{"compound": "Ba2MgAu3Bi4", "space_group": "P-4m2, No. 115", "method": "r2SCAN+rVV10", "mean ε2 over 800–2500 nm (interband only, no Drude term)": 17}
{"compound": "BaCuZnP2", "space_group": "C2/m, No. 12", "method": "DFT-r2SCAN", "mean ε2 over 800–2500 nm (interband only, no Drude term)": 7.7}
{"compound": "ordered YHf0.5Zr0.5As2", "space_group": "P2/m, No. 10", "method": "DFT-r2SCAN", "mean ε2 over 800–2500 nm (interband only, no Drude term)": 7.7}
{"compound": "Co2ZnC", "space_group": "R3m, No. 160", "method": "DFT-r2SCAN", "mean ε2 over 800–2500 nm (interband only, no Drude term)": 35}
{"compound": "YGaGe", "space_group": "P3m1", "method": "DFT-r2SCAN", "mean ε2 over 800–2500 nm (interband only, no Drude term)": 39}
{"compound": "Au5GaSb", "space_group": "P4/mmm", "method": "DFT-r2SCAN", "mean ε2 over 800–2500 nm (interband only, no Drude term)": 59}
{"compound": "La2Ru3", "space_group": "Cmce", "method": "DFT-r2SCAN", "mean ε2 over 800–2500 nm (interband only, no Drude term)": 44}
{"compound": "Pd4Pt2Cu3", "space_group": "C2/m", "method": "DFT-r2SCAN", "mean ε2 over 800–2500 nm (interband only, no Drude term)": 49}
{"compound": "Nb3PdAu", "space_group": "I4mm", "method": "DFT-r2SCAN", "mean ε2 over 800–2500 nm (interband only, no Drude term)": 45}
{"compound": "SrScPt2", "space_group": "R-3m, No. 166", "method": "DFT-r2SCAN", "mean ε2 over 800–2500 nm (interband only, no Drude term)": 24}
{"compound": "Rb2Hg7", "space_group": "P-3m1", "method": "DFT-r2SCAN", "mean ε2 over 800–2500 nm (interband only, no Drude term)": 18}
{"compound": "CaV2As2", "space_group": "I4/mmm, No. 139", "method": "DFT-r2SCAN", "mean ε2 over 800–2500 nm (interband only, no Drude term)": 17}